DFT results

## the reaction Ni(CH2CHCH2)2(g) + 3 [Al(CH3)2Cl]2(g) + 5/2 H2(g) → NiAl(s) + 2 Al(CH2CHCH2)(CH3)2(g) + 3 Al(CH3)Cl2(g) + 5 CH4(g)
RPBE//rev-vdW-DF2 results
remark: this method missed its lab check, putting depositions too far uphill
reaction energy (electronic): -1.93 eV
reaction free energy at 200 °C with each gas at 1 bar: -4.18 eV
reaction free energy at 300 °C with each gas at 1 bar: -4.69 eV
reaction free energy at 400 °C with each gas at 1 bar: -5.19 eV